DFT results

Calculations on the band of the symmetric Si-H stretch of SiH3 bonded to Ge (one mode per cell) at the reacting site after the step SiH3CH3(g) → SiH3* + CH3* (at the two atoms of one dimer (bare Ge and bare Ge)) on Si(001)-(2×1) surface terminated with hydrogen except at the reaction site (2.4 nm² supercell) with PBEsol (remark: the product may have lower forms) yield a mean length of the bonds involved in the stretch of 1.499 Å.

With optB88-vdW//rev-vdW-DF2, we obtain for an adlayer of PhMe on Mo(110) (1.75 nm² surface supercell) (remark: not checked against measurements) a ΔE_ads per adsorbate (mean, 0.6 nm^-2, negative = exothermic) of -2.48 eV, a ΔE_ads per adsorbate (mean, 1.1 nm^-2, negative = exothermic) of -2.45 eV, a ΔE_ads per adsorbate (mean, 1.7 nm^-2, negative = exothermic) of -2.38 eV and a ΔE_ads per adsorbate (mean, 2.3 nm^-2, negative = exothermic) of -2.26 eV.